Relaxed structures from a DFT study of these cases:
- bis(ethylcyclopentadienyl)ruthenium adsorbed on a full inhibitor layer of acetic acid (bound by AcOH + OH* → C2H3O2* + H2O; 3.8 per nm²) on a disordered RuO2 layer on Ru(0001), with 3.8 OH per nm² (a model of ruthenium's native oxide)
- the reaction Ru(EtCp)2 → C14H17Ru* + H* (by C-H scission; Ru(EtCp)2 = bis(ethylcyclopentadienyl)ruthenium) at a full inhibitor layer of acetic acid (bound by AcOH + OH* → C2H3O2* + H2O; 3.8 per nm²) on a disordered RuO2 layer on Ru(0001), with 3.8 OH per nm² (a model of ruthenium's native oxide)
- the reaction [C2H3O2]* + Ru(EtCp)2 → EtCp* + [C2H3O2]Ru(EtCp) (Ru(EtCp)2 = bis(ethylcyclopentadienyl)ruthenium) at a full inhibitor layer of acetic acid (bound by AcOH + OH* → C2H3O2* + H2O; 3.8 per nm²) on a disordered RuO2 layer on Ru(0001), with 3.8 OH per nm² (a model of ruthenium's native oxide)
- bis(ethylcyclopentadienyl)ruthenium adsorbed on a full inhibitor layer of acetic acid (bound by AcOH + OH* → C2H3O2* + H2O; 3.8 per nm²), less one molecule per cell, on a disordered RuO2 layer on Ru(0001), with 3.8 OH per nm² (a model of ruthenium's native oxide)
- the reaction Ru(EtCp)2 → C14H17Ru* + H* (by C-H scission; Ru(EtCp)2 = bis(ethylcyclopentadienyl)ruthenium) at a full inhibitor layer of acetic acid (bound by AcOH + OH* → C2H3O2* + H2O; 3.8 per nm²), less one molecule per cell, on a disordered RuO2 layer on Ru(0001), with 3.8 OH per nm² (a model of ruthenium's native oxide)
- the reaction O-H* + Ru(EtCp)2 → O-Ru(EtCp)* + EtCpH (Ru(EtCp)2 = bis(ethylcyclopentadienyl)ruthenium) at a full inhibitor layer of acetic acid (bound by AcOH + OH* → C2H3O2* + H2O; 3.8 per nm²), less one molecule per cell, on a disordered RuO2 layer on Ru(0001), with 3.8 OH per nm² (a model of ruthenium's native oxide)
- the reaction [C2H3O2]* + Ru(EtCp)2 → EtCp* + [C2H3O2]Ru(EtCp)* (Ru(EtCp)2 = bis(ethylcyclopentadienyl)ruthenium) at a full inhibitor layer of acetic acid (bound by AcOH + OH* → C2H3O2* + H2O; 3.8 per nm²), less one molecule per cell, on a disordered RuO2 layer on Ru(0001), with 3.8 OH per nm² (a model of ruthenium's native oxide)

They can include metastable forms and reference structures, such as a clean host or a free molecule. Learned potentials proposed many of the starting structures, and made any amorphous part.

A slab (C17H24O40Ru92, net moment 2.1 μB), relaxed in r2SCAN+rVV10 with the first 25 atoms held:
173
Lattice="13.485 0 0 -6.7425 11.6784 0 0 0 30" pbc="T T F"
Ru 1.348 0.779 6
Ru 4.045 0.779 6
Ru 6.742 0.779 6
Ru 9.439 0.779 6
Ru 12.136 0.779 6
Ru 0 3.114 6
Ru 2.697 3.114 6
Ru 5.394 3.114 6
Ru 8.091 3.114 6
Ru 10.788 3.114 6
Ru -1.349 5.45 6
Ru 1.348 5.45 6
Ru 4.045 5.45 6
Ru 6.742 5.45 6
Ru 9.439 5.45 6
Ru -2.697 7.786 6
Ru 0 7.786 6
Ru 2.697 7.786 6
Ru 5.394 7.786 6
Ru 8.091 7.786 6
Ru -4.046 10.121 6
Ru -1.349 10.121 6
Ru 1.348 10.121 6
Ru 4.045 10.121 6
Ru 6.742 10.121 6
Ru 5.384 1.563 8.04
Ru -1.356 3.899 8.044
Ru 1.354 3.897 8.031
Ru 6.742 3.854 8.031
Ru 9.418 3.868 8.023
Ru -2.666 6.238 8.02
Ru -0.014 6.243 8.044
Ru 2.714 6.235 8.039
Ru 5.386 6.235 8.029
Ru 8.093 6.263 8.013
Ru -4.042 8.546 8.024
Ru 6.743 8.547 8.028
Ru 1.345 8.572 8.044
Ru -5.375 10.917 8.027
Ru -2.693 10.902 8.048
Ru 5.382 10.921 8.044
Ru 0.014 1.544 8.061
Ru 10.784 1.541 8.059
Ru 2.692 1.559 8.096
Ru 8.099 1.556 8.089
Ru 4.051 3.89 8.064
Ru -1.338 8.579 8.079
Ru 4.077 8.589 8.073
Ru -0.022 10.88 8.074
Ru 2.695 10.877 8.09
Ru 6.782 5.422 9.994
Ru 1.349 5.516 10.043
Ru 9.451 5.46 9.987
Ru 6.784 10.249 10.022
Ru 6.695 0.751 10.124
Ru 10.707 3.067 10.069
Ru -0.037 3.19 10.056
Ru 4.085 5.457 10.112
Ru -2.702 7.779 10.104
Ru 2.769 7.778 10.098
Ru -4.05 10.114 10.059
Ru 1.331 0.806 10.209
Ru 4.064 0.872 10.193
Ru 9.454 0.851 10.19
Ru 12.186 0.853 10.189
Ru 5.475 3.062 10.159
Ru 2.625 3.151 10.17
Ru -1.319 5.446 10.182
Ru 5.414 7.695 10.169
Ru 0.003 7.782 10.155
Ru 8.178 7.804 10.15
Ru 1.231 10.025 10.164
Ru 4.216 10.065 10.243
Ru 8.078 3.01 10.252
Ru -1.364 10.097 10.258
O 2.6 10.759 11.366
O 9.477 2.344 11.689
O -0.684 4.145 11.771
O 6.887 5.214 11.896
O 9.567 5.153 11.87
O 6.682 0.702 12.093
O 4.075 1.246 12.131
O 2.198 3.317 12.085
O 1.292 5.888 12.051
O 3.02 7.899 12.079
O -2.414 10.111 12.063
O 1.267 1.016 12.208
O 12.014 1.214 12.153
O 4.046 5.259 12.226
O 5.562 7.464 12.162
O 8.44 7.708 12.212
Ru 6.747 8.949 12.244
O 5.016 10.018 12.155
Ru 6.49 11.406 12.273
Ru -3.942 11.474 12.254
Ru 4.091 3.212 12.44
Ru 1.764 9.304 12.642
Ru 6.791 2.582 12.691
Ru -2.135 5.434 12.694
Ru -0.133 7.339 12.696
Ru -2.882 8.113 12.656
O -5.443 10.299 12.749
Ru -0.572 10.514 12.839
Ru 0.766 4.274 13.122
Ru 8.257 5.849 13.094
Ru 5.693 5.881 13.266
Ru 2.766 6.431 13.31
O 5.591 3.809 13.525
O -1.239 8.658 13.546
O 8.124 3.921 13.594
O 11.009 3.749 13.7
O -3.369 6.528 13.745
Ru 9.47 2.546 13.802
O -0.504 5.691 13.774
O 1.396 7.771 13.883
O 0.998 10.459 13.86
Ru 11.856 1.995 13.991
O 0.078 2.764 13.992
O 10.285 0.891 14.176
O 7.65 1.572 14.303
O -3.651 11.412 14.318
O 4.271 6.592 14.379
O 6.035 11.5 14.43
O 3.392 2.889 14.531
O 7.112 6.613 14.473
O 6.166 9.277 14.539
O -1.402 11.47 14.498
O 2.144 4.754 14.644
C 5.633 10.392 14.898
C -2.572 11.621 14.944
C 2.982 3.88 15.147
H 3.576 10.298 15.183
H -3.209 8.645 15.469
C 7.243 1.645 15.589
Ru 7.488 8.107 15.7
O 9.526 3.021 15.799
C 4.467 10.331 15.821
O 6.426 2.444 15.976
O 11.698 2.462 15.996
H 8.881 0.374 16.122
C -3.995 8.496 16.197
H 0.544 11.342 16.279
C 4.057 0.395 16.375
C 7.861 0.578 16.442
C 10.61 2.916 16.448
H 4.498 9.424 16.422
H 4.393 11.231 16.428
H 9.494 6.273 16.469
H -4.791 10.564 16.511
H 3.054 0.764 16.575
H 4.791 1.178 16.557
C 3.412 4.142 16.553
H 4.368 3.658 16.74
H 3.469 5.217 16.716
C 9.098 7.237 16.755
C -4.815 9.522 16.786
H -2.461 11.228 17.03
H 2.651 3.739 17.228
H 6.551 11.407 17.33
H 7.812 0.869 17.49
C 7.995 7.485 17.632
C 7.751 8.913 17.681
C 10.597 3.383 17.873
H -2.397 4.358 17.914
H 9.576 3.479 18.235
H 7.436 6.738 18.178
H 5.754 9.18 18.37
C 6.724 11.119 18.368
H 11.172 2.698 18.495
C 6.747 9.606 18.547
H -5.809 11.558 18.673
H 5.937 11.568 18.974
H 6.984 9.369 19.592

A slab (C17H24O40Ru92, net moment 0.7 μB), relaxed in r2SCAN+rVV10 with the first 25 atoms held:
173
Lattice="13.485 0 0 -6.7425 11.6784 0 0 0 30" pbc="T T F"
Ru 1.348 0.779 6
Ru 4.045 0.779 6
Ru 6.742 0.779 6
Ru 9.439 0.779 6
Ru 12.136 0.779 6
Ru 0 3.114 6
Ru 2.697 3.114 6
Ru 5.394 3.114 6
Ru 8.091 3.114 6
Ru 10.788 3.114 6
Ru -1.349 5.45 6
Ru 1.348 5.45 6
Ru 4.045 5.45 6
Ru 6.742 5.45 6
Ru 9.439 5.45 6
Ru -2.697 7.786 6
Ru 0 7.786 6
Ru 2.697 7.786 6
Ru 5.394 7.786 6
Ru 8.091 7.786 6
Ru -4.046 10.121 6
Ru -1.349 10.121 6
Ru 1.348 10.121 6
Ru 4.045 10.121 6
Ru 6.742 10.121 6
Ru 5.384 1.563 8.04
Ru -1.356 3.9 8.044
Ru 1.354 3.897 8.031
Ru 6.743 3.854 8.032
Ru 9.418 3.867 8.023
Ru -2.666 6.238 8.019
Ru -0.014 6.242 8.044
Ru 2.714 6.235 8.04
Ru 5.386 6.235 8.029
Ru 8.093 6.263 8.012
Ru -4.042 8.545 8.025
Ru 6.743 8.548 8.029
Ru 1.346 8.573 8.042
Ru -5.375 10.917 8.027
Ru -2.693 10.902 8.049
Ru 5.382 10.92 8.044
Ru 0.013 1.544 8.062
Ru 10.785 1.542 8.058
Ru 2.692 1.558 8.096
Ru 8.099 1.556 8.089
Ru 4.051 3.891 8.064
Ru -1.34 8.58 8.078
Ru 4.077 8.589 8.074
Ru -0.021 10.878 8.074
Ru 2.694 10.877 8.092
Ru 6.783 5.422 9.994
Ru 1.348 5.519 10.046
Ru 9.45 5.46 9.986
Ru 6.784 10.251 10.023
Ru 6.694 0.75 10.123
Ru 10.708 3.066 10.07
Ru -0.038 3.19 10.058
Ru 4.086 5.456 10.114
Ru -2.702 7.778 10.106
Ru 0.002 7.781 10.15
Ru 2.768 7.779 10.098
Ru 8.177 7.804 10.149
Ru -4.052 10.114 10.06
Ru 1.33 0.807 10.209
Ru 4.062 0.873 10.192
Ru 9.455 0.851 10.188
Ru 12.185 0.854 10.189
Ru 5.474 3.062 10.158
Ru 2.627 3.152 10.169
Ru -1.317 5.448 10.184
Ru 5.415 7.695 10.171
Ru 1.232 10.024 10.164
Ru 4.217 10.066 10.244
Ru 8.078 3.009 10.252
Ru -1.361 10.098 10.257
O 2.6 10.756 11.371
O 9.473 2.341 11.69
O -0.698 4.143 11.768
O 6.882 5.214 11.896
O 9.56 5.155 11.869
O 1.297 5.898 12.049
O 6.673 0.698 12.094
O 4.072 1.248 12.13
O 2.197 3.323 12.082
O 3.02 7.908 12.08
O -2.419 10.114 12.059
O 1.264 1.019 12.207
O 12.014 1.216 12.155
O 4.048 5.261 12.228
O 5.562 7.465 12.166
O 8.436 7.708 12.211
Ru 6.746 8.951 12.245
O 5.015 10.019 12.156
Ru 6.487 11.407 12.274
Ru -3.946 11.478 12.255
Ru 4.092 3.213 12.441
Ru 6.791 2.58 12.697
Ru -2.141 5.434 12.692
Ru -0.133 7.345 12.694
Ru -2.893 8.117 12.658
Ru 1.771 9.307 12.652
O -5.445 10.301 12.751
Ru -0.585 10.526 12.846
Ru 0.764 4.278 13.111
Ru 8.252 5.849 13.095
Ru 5.693 5.883 13.267
Ru 2.77 6.435 13.312
O 5.591 3.804 13.527
O -1.249 8.656 13.548
O 8.122 3.919 13.593
O 11.005 3.753 13.7
O -3.373 6.531 13.745
Ru 9.47 2.543 13.803
O -0.505 5.698 13.764
O 1.394 7.769 13.883
O 0.965 10.439 13.865
Ru 11.86 2.003 13.99
O 0.077 2.766 14.003
O 10.286 0.893 14.181
O 7.649 1.568 14.305
O -3.66 11.415 14.321
O 4.279 6.569 14.394
O 6.036 11.494 14.432
O 3.391 2.892 14.529
O 7.116 6.612 14.476
O 6.17 9.27 14.538
O -1.412 11.489 14.503
O 2.141 4.754 14.635
C 5.637 10.386 14.899
C -2.584 11.635 14.948
C 2.977 3.884 15.143
H 3.582 10.275 15.183
H -3.209 8.655 15.473
C 7.245 1.644 15.592
Ru 7.491 8.104 15.704
O 9.524 3.021 15.799
C 4.472 10.321 15.823
O 6.432 2.446 15.981
O 11.696 2.468 15.996
H 8.882 0.372 16.123
C -3.994 8.501 16.201
H 0.544 11.34 16.282
C 4.042 0.412 16.377
C 7.862 0.576 16.444
C 10.607 2.919 16.448
H 4.509 9.417 16.428
H 4.389 11.223 16.424
H 9.504 6.277 16.462
H -4.797 10.564 16.526
H 3.038 0.779 16.575
H 4.775 1.195 16.559
C 3.401 4.146 16.551
H 4.354 3.658 16.744
H 3.464 5.221 16.711
C 9.105 7.237 16.754
C -4.817 9.52 16.795
H -2.475 11.246 17.034
H 2.635 3.748 17.223
H 6.543 11.395 17.356
H 7.815 0.866 17.492
C 8.003 7.476 17.633
C 7.752 8.903 17.689
C 10.592 3.387 17.872
H -2.405 4.363 17.913
H 9.571 3.479 18.234
H 7.447 6.724 18.175
H 5.755 9.159 18.384
C 6.719 11.1 18.391
H 11.169 2.705 18.494
C 6.747 9.586 18.561
H -5.815 11.541 18.698
H 5.931 11.543 19.002
H 6.987 9.344 19.603

A slab (C10H16O40Ru91, net moment 1.3 μB), relaxed in r2SCAN+rVV10 with the first 25 atoms held:
157
Lattice="13.485 0 0 -6.7425 11.6784 0 0 0 25" pbc="T T F"
Ru 1.348 0.779 6
Ru 4.045 0.779 6
Ru 6.742 0.779 6
Ru 9.439 0.779 6
Ru 12.136 0.779 6
Ru 0 3.114 6
Ru 2.697 3.114 6
Ru 5.394 3.114 6
Ru 8.091 3.114 6
Ru 10.788 3.114 6
Ru -1.349 5.45 6
Ru 1.348 5.45 6
Ru 4.045 5.45 6
Ru 6.742 5.45 6
Ru 9.439 5.45 6
Ru -2.697 7.786 6
Ru 0 7.786 6
Ru 2.697 7.786 6
Ru 5.394 7.786 6
Ru 8.091 7.786 6
Ru -4.046 10.121 6
Ru -1.349 10.121 6
Ru 1.348 10.121 6
Ru 4.045 10.121 6
Ru 6.742 10.121 6
Ru 5.383 1.563 8.039
Ru -1.355 3.899 8.045
Ru 1.354 3.895 8.03
Ru 6.743 3.855 8.029
Ru 9.418 3.869 8.023
Ru -2.667 6.238 8.021
Ru -0.017 6.242 8.04
Ru 2.718 6.236 8.043
Ru 5.384 6.238 8.03
Ru 8.095 6.267 8.013
Ru -4.043 8.544 8.032
Ru 6.742 8.547 8.024
Ru 1.349 8.572 8.042
Ru -5.376 10.915 8.03
Ru -2.697 10.904 8.048
Ru 5.383 10.92 8.044
Ru 0.015 1.543 8.063
Ru 10.785 1.542 8.055
Ru 2.69 1.558 8.093
Ru 8.099 1.556 8.088
Ru 4.052 3.89 8.067
Ru -1.343 8.58 8.078
Ru 4.077 8.587 8.076
Ru -0.022 10.879 8.069
Ru 2.693 10.877 8.086
Ru 6.784 5.421 9.986
Ru 1.344 5.52 10.034
Ru 9.453 5.461 9.99
Ru 6.784 10.233 10.022
Ru 6.692 0.747 10.118
Ru 10.707 3.063 10.068
Ru -0.036 3.19 10.06
Ru 4.093 5.456 10.123
Ru -2.699 7.776 10.117
Ru 0.003 7.784 10.138
Ru 2.771 7.776 10.109
Ru -4.049 10.114 10.065
Ru 1.323 0.806 10.224
Ru 9.456 0.848 10.184
Ru 4.062 0.878 10.195
Ru 12.18 0.862 10.18
Ru 5.479 3.062 10.152
Ru 2.631 3.154 10.169
Ru -1.316 5.449 10.182
Ru 5.423 7.698 10.184
Ru 8.168 7.814 10.166
Ru 1.229 10.027 10.159
Ru -1.365 10.104 10.244
Ru 4.215 10.069 10.238
Ru 8.08 3.009 10.251
O 2.6 10.75 11.366
O 9.483 2.33 11.685
O -0.69 4.165 11.77
O 6.913 5.174 11.884
O 9.578 5.164 11.867
O 1.244 5.935 12.022
O -2.432 10.111 12.047
O 6.664 0.68 12.086
O 12.028 1.239 12.142
O 4.073 1.259 12.135
O 2.208 3.358 12.081
O 3.031 7.858 12.101
O 5.009 10.044 12.13
O 1.271 1.044 12.219
O 4.086 5.264 12.244
O 5.566 7.461 12.194
O 8.407 7.705 12.237
Ru 6.733 8.967 12.27
Ru 6.498 11.43 12.254
Ru -3.943 11.49 12.257
Ru 4.1 3.225 12.454
Ru 1.775 9.269 12.63
Ru 6.805 2.561 12.7
Ru -2.148 5.449 12.706
Ru -0.178 7.366 12.685
Ru -2.926 8.121 12.672
O -5.443 10.313 12.74
Ru -0.583 10.507 12.822
Ru 0.764 4.324 13.108
Ru 8.238 5.836 13.114
Ru 5.767 5.848 13.269
Ru 2.727 6.357 13.258
O 5.623 3.797 13.535
O 8.143 3.887 13.577
O -1.279 8.658 13.553
O 11.011 3.747 13.693
Ru 9.494 2.515 13.806
O -0.51 5.717 13.772
O -3.384 6.538 13.756
O 1.368 7.74 13.837
O 0.973 10.411 13.83
Ru 11.89 2.011 13.998
O 0.102 2.811 14.009
O 10.337 0.877 14.191
O 7.679 1.537 14.284
O -3.661 11.36 14.302
O 6.136 11.627 14.334
O 3.435 2.882 14.484
O 7.115 6.484 14.483
O 4.325 6.637 14.509
O 6.075 9.388 14.456
O -1.413 11.402 14.492
O 2.188 4.758 14.654
H 4.58 7.561 14.665
C 5.82 10.516 14.926
C -2.586 11.461 14.956
C 2.79 3.706 15.146
C 7.222 1.537 15.564
O 9.531 2.974 15.793
O 6.311 2.234 15.927
O 11.722 2.497 15.992
H 4.034 10.636 16.014
H 8.939 0.368 16.102
C 5.105 10.626 16.235
H 0.641 11.246 16.264
C 7.908 0.513 16.418
C 10.615 2.903 16.447
C -2.706 11.652 16.439
C 2.591 3.49 16.608
H 3.007 0.184 16.714
H 4.702 0.783 16.741
H 1.611 3.018 16.73
H 5.353 11.562 16.734
H 5.33 9.766 16.861
H -2.372 10.735 16.93
H 3.366 2.84 17.005
H 2.569 4.448 17.124
H 7.84 0.806 17.464
C 10.552 3.291 17.891
H 9.803 4.065 18.035
H -1.955 3.619 18.236
H 10.253 2.414 18.47

A slab (C24H34O40Ru92, net moment 0.1 μB), relaxed in r2SCAN+rVV10 with the first 25 atoms held:
190
Lattice="13.485 0 0 -6.7425 11.6784 0 0 0 30" pbc="T T F"
Ru 1.348 0.779 6
Ru 4.045 0.779 6
Ru 6.742 0.779 6
Ru 9.439 0.779 6
Ru 12.136 0.779 6
Ru 0 3.114 6
Ru 2.697 3.114 6
Ru 5.394 3.114 6
Ru 8.091 3.114 6
Ru 10.788 3.114 6
Ru -1.349 5.45 6
Ru 1.348 5.45 6
Ru 4.045 5.45 6
Ru 6.742 5.45 6
Ru 9.439 5.45 6
Ru -2.697 7.786 6
Ru 0 7.786 6
Ru 2.697 7.786 6
Ru 5.394 7.786 6
Ru 8.091 7.786 6
Ru -4.046 10.121 6
Ru -1.349 10.121 6
Ru 1.348 10.121 6
Ru 4.045 10.121 6
Ru 6.742 10.121 6
Ru 5.385 1.563 8.035
Ru -1.351 3.907 8.05
Ru 1.351 3.896 8.03
Ru 6.743 3.853 8.03
Ru 9.418 3.874 8.025
Ru -2.665 6.234 8.033
Ru 2.714 6.233 8.04
Ru 5.384 6.238 8.029
Ru 8.099 6.265 8.016
Ru -4.044 8.542 8.03
Ru 6.744 8.546 8.024
Ru 1.343 8.571 8.037
Ru -5.378 10.916 8.029
Ru -2.698 10.9 8.046
Ru 5.381 10.922 8.044
Ru 0.013 1.546 8.066
Ru 10.786 1.541 8.055
Ru 2.686 1.555 8.087
Ru 8.101 1.558 8.085
Ru 4.051 3.892 8.062
Ru -0.021 6.241 8.051
Ru -1.341 8.579 8.08
Ru 4.078 8.589 8.07
Ru -0.025 10.879 8.063
Ru 2.693 10.878 8.084
Ru 6.785 5.42 9.987
Ru 1.345 5.518 10.041
Ru 9.458 5.458 10.007
Ru 6.783 10.229 10.018
Ru 6.691 0.746 10.11
Ru 10.709 3.067 10.064
Ru -0.035 3.192 10.071
Ru 4.091 5.458 10.118
Ru -2.701 7.775 10.116
Ru 2.769 7.779 10.091
Ru 1.227 10.03 10.146
Ru -4.049 10.11 10.062
Ru 1.314 0.809 10.234
Ru 9.46 0.847 10.183
Ru 4.067 0.866 10.18
Ru 12.177 0.875 10.186
Ru 8.081 3.01 10.249
Ru 5.471 3.061 10.152
Ru 2.628 3.151 10.153
Ru -1.321 5.449 10.229
Ru 5.423 7.699 10.175
Ru 0.002 7.787 10.156
Ru 8.171 7.81 10.171
Ru -1.367 10.107 10.248
Ru 4.213 10.073 10.234
O 2.59 10.75 11.361
O 9.506 2.345 11.671
O -0.683 4.095 11.831
O 6.925 5.142 11.885
O 9.628 5.152 11.893
O 1.254 5.886 12.037
O -2.467 10.073 12.04
O 6.644 0.671 12.071
O 4.087 1.234 12.118
O 12.105 1.302 12.148
O 2.232 3.317 12.073
O 3.013 7.88 12.068
O 5.015 10.042 12.125
O 1.269 1.052 12.228
O 4.1 5.262 12.23
O 5.566 7.457 12.178
O 8.421 7.687 12.243
Ru 6.496 11.437 12.246
Ru -3.957 11.48 12.236
Ru 6.739 8.957 12.26
Ru 4.134 3.201 12.41
Ru 1.736 9.279 12.607
Ru 6.797 2.548 12.677
Ru -0.178 7.291 12.688
Ru -2.915 8.072 12.677
O -5.453 10.316 12.728
Ru -2.13 5.375 12.797
Ru -0.629 10.502 12.822
Ru 0.819 4.251 13.115
Ru 8.251 5.811 13.119
Ru 2.746 6.397 13.237
Ru 5.776 5.85 13.253
O 5.602 3.781 13.53
O -1.267 8.634 13.528
O 8.129 3.864 13.592
Ru 9.45 2.451 13.763
O 10.965 3.684 13.813
O -3.376 6.507 13.8
O 1.354 7.75 13.818
O 0.945 10.431 13.809
O -0.445 5.601 13.917
O 10.283 0.772 14.007
Ru 11.825 1.924 14.054
O 7.608 1.481 14.247
O -3.716 11.371 14.28
O 6.124 11.611 14.324
O 0.055 2.95 14.379
O 6.134 9.371 14.449
O 3.328 2.76 14.534
O 7.123 6.458 14.484
O 4.351 6.728 14.475
O -1.478 11.426 14.518
O 2.279 4.734 14.612
H 4.634 7.653 14.562
C -2.658 11.573 14.939
C 5.92 10.494 14.951
C 3.187 3.849 15.079
C 7.16 1.508 15.523
H 0.073 9.531 15.546
O 9.356 2.697 15.799
H -0.103 7.855 15.777
O 6.331 2.291 15.913
H 5.077 4.15 15.893
Ru 0.409 4.467 15.869
H 2.628 7.845 15.903
H 8.644 0.001 15.979
O 11.442 1.951 16.072
C 4.043 4.298 16.21
H 3.148 1.153 16.342
C -0.092 8.794 16.34
H -2.234 9.008 16.282
H 4.326 10.661 16.319
H 0.228 11.286 16.346
C 3.863 0.332 16.361
C 7.711 0.404 16.37
C 5.417 10.588 16.355
C 10.303 2.265 16.514
H 3.863 5.332 16.476
H -2.368 6.163 16.587
H 10.505 4.551 16.709
H 4.789 0.651 16.831
H 5.802 11.483 16.837
C 2.399 8.276 16.866
H 5.684 9.689 16.902
H -3.329 11.183 16.91
C -1.428 9.033 17.019
H 3.901 3.628 17.061
C -2.385 5.287 17.244
C 1.085 8.807 17.235
H 7.804 0.746 17.397
C -0.972 4.838 17.429
H -0.85 2.586 17.536
C 0.104 5.788 17.541
H -0.008 6.853 17.499
H -1.452 10.001 17.522
C -0.37 3.542 17.602
C 1.045 3.695 17.733
C 1.324 5.103 17.709
H 2.288 5.579 17.767
H -1.641 8.272 17.774
H 1.756 2.893 17.863
C 3.213 8.379 17.95
C 10.046 2.105 17.983
H 4.242 8.054 18.021
H 10.02 1.036 18.211
H 9.095 2.557 18.25
H 9.419 6.025 18.393
H 10.85 2.549 18.566
C -3.054 5.659 18.569
C 1.162 9.25 18.574
C 2.448 8.997 19.029
H -2.493 6.442 19.084
H 0.356 9.684 19.145
H 10.372 4.803 19.244
H 2.828 9.204 20.021

A slab (C24H34O40Ru92, net moment 1.9 μB), relaxed in r2SCAN+rVV10 with the first 25 atoms held:
190
Lattice="13.485 0 0 -6.7425 11.6784 0 0 0 30" pbc="T T F"
Ru 1.348 0.779 6
Ru 4.045 0.779 6
Ru 6.742 0.779 6
Ru 9.439 0.779 6
Ru 12.136 0.779 6
Ru 0 3.114 6
Ru 2.697 3.114 6
Ru 5.394 3.114 6
Ru 8.091 3.114 6
Ru 10.788 3.114 6
Ru -1.349 5.45 6
Ru 1.348 5.45 6
Ru 4.045 5.45 6
Ru 6.742 5.45 6
Ru 9.439 5.45 6
Ru -2.697 7.786 6
Ru 0 7.786 6
Ru 2.697 7.786 6
Ru 5.394 7.786 6
Ru 8.091 7.786 6
Ru -4.046 10.121 6
Ru -1.349 10.121 6
Ru 1.348 10.121 6
Ru 4.045 10.121 6
Ru 6.742 10.121 6
Ru 5.385 1.562 8.038
Ru -1.354 3.904 8.047
Ru 1.352 3.894 8.027
Ru 6.743 3.853 8.03
Ru 9.417 3.872 8.024
Ru -2.666 6.236 8.029
Ru -0.02 6.242 8.045
Ru 2.715 6.235 8.038
Ru 5.384 6.237 8.028
Ru 8.097 6.267 8.015
Ru -4.044 8.543 8.031
Ru 6.744 8.548 8.028
Ru 1.344 8.571 8.037
Ru -5.378 10.916 8.031
Ru -2.698 10.899 8.047
Ru 5.382 10.924 8.045
Ru 0.013 1.543 8.068
Ru 10.786 1.541 8.057
Ru 2.685 1.552 8.087
Ru 8.101 1.557 8.088
Ru 4.052 3.892 8.062
Ru -1.342 8.579 8.078
Ru 4.078 8.59 8.07
Ru -0.024 10.879 8.067
Ru 2.692 10.879 8.085
Ru 6.783 5.42 9.986
Ru 1.348 5.519 10.033
Ru 9.454 5.46 9.999
Ru 6.781 10.237 10.024
Ru 6.694 0.747 10.116
Ru 2.629 3.15 10.148
Ru 10.709 3.067 10.067
Ru -0.035 3.193 10.065
Ru 4.09 5.457 10.116
Ru -2.701 7.776 10.116
Ru 2.769 7.78 10.092
Ru -4.052 10.111 10.067
Ru 1.316 0.804 10.243
Ru 9.46 0.847 10.187
Ru 4.065 0.864 10.179
Ru 12.179 0.874 10.198
Ru 5.472 3.059 10.154
Ru -1.322 5.449 10.206
Ru 5.423 7.697 10.173
Ru 0.001 7.787 10.151
Ru 8.169 7.812 10.172
Ru 1.228 10.028 10.153
Ru -1.367 10.105 10.245
Ru 4.21 10.076 10.23
Ru 8.082 3.01 10.25
O 2.589 10.749 11.37
O 9.502 2.342 11.681
O -0.686 4.107 11.808
O 6.915 5.139 11.884
O 9.603 5.157 11.88
O 1.266 5.905 12.02
O -2.457 10.092 12.046
O 6.655 0.673 12.081
O 4.09 1.23 12.115
O 2.237 3.305 12.066
O 3.014 7.879 12.073
O 5.004 10.052 12.111
O 1.267 1.052 12.243
O 12.095 1.296 12.168
O 4.095 5.253 12.228
O 5.56 7.452 12.175
O 8.403 7.693 12.249
Ru -3.958 11.483 12.249
Ru 6.724 8.959 12.265
Ru 6.497 11.437 12.266
Ru 4.138 3.196 12.414
Ru 1.749 9.283 12.626
Ru 6.801 2.548 12.691
Ru -0.159 7.326 12.672
Ru -2.922 8.094 12.671
Ru -2.146 5.389 12.756
O -5.459 10.312 12.761
Ru -0.615 10.508 12.831
Ru 0.831 4.257 13.076
Ru 8.24 5.812 13.115
Ru 2.746 6.394 13.241
Ru 5.765 5.841 13.255
O 5.599 3.779 13.546
O -1.268 8.643 13.518
O 8.13 3.871 13.594
Ru 9.469 2.478 13.781
O 10.983 3.713 13.787
O -0.453 5.618 13.838
O -3.383 6.513 13.781
O 1.361 7.746 13.842
O 0.933 10.397 13.845
O 10.302 0.811 14.076
Ru 11.848 1.96 14.064
O 7.646 1.485 14.262
O -3.687 11.438 14.298
O 0.058 2.966 14.357
O 5.973 9.306 14.372
O 6.072 11.548 14.364
O 3.343 2.764 14.544
O 7.105 6.445 14.49
O 4.34 6.693 14.493
O -1.444 11.451 14.501
O 2.256 4.717 14.61
H 4.633 7.615 14.602
C 5.682 10.419 14.865
C -2.616 11.623 14.939
C 3.137 3.833 15.106
H 8.545 8.445 15.061
C 7.224 1.516 15.546
Ru 0.22 4.741 15.679
O 9.425 2.794 15.812
H -2.089 7.272 15.774
H 3.805 10.223 15.777
H -0.53 8.079 15.858
H 8.782 0.12 16.03
O 6.434 2.329 15.959
H 4.946 4.327 16.005
O 11.54 2.115 16.102
C 8.4 8.665 16.108
C 4.83 10.439 16.093
H -5.171 10.839 16.149
H 0.398 11.198 16.19
C 3.899 4.251 16.315
C 3.995 0.396 16.368
C 7.78 0.387 16.364
C -1.255 7.506 16.441
H 3.034 0.886 16.508
C 10.397 2.435 16.535
H 4.813 1.07 16.612
H 4.855 11.415 16.569
H 3.555 5.198 16.717
C -5.21 9.899 16.676
H 5.163 9.655 16.773
H -2.371 4.828 16.883
C -0.636 6.239 16.913
H 8.275 6.586 16.991
H -2.701 11.198 17.016
H 3.868 3.451 17.056
C -1.321 4.981 17.088
H 1.506 6.795 17.195
C 8.25 7.653 17.164
C 0.73 6.047 17.277
H -2.312 9.195 17.271
H 7.755 0.655 17.418
C -0.362 4.028 17.586
C -1.755 8.33 17.631
H 0.416 0.626 17.733
C 0.896 4.68 17.702
H -0.529 2.979 17.763
C 10.147 2.351 18.013
H 1.813 4.217 18.031
C -5.411 9.713 18.09
H 10.096 1.293 18.283
H 9.203 2.828 18.261
H -2.433 7.748 18.257
H -0.924 8.676 18.25
C 8.054 8.308 18.356
H 10.964 2.797 18.577
C 0.228 0.219 18.729
H 5.956 11.494 18.734
C -5.5 10.809 19.092
H -4.508 11.276 19.177
H 7.917 7.86 19.33
H 0.27 1.04 19.449
H -5.728 10.394 20.077
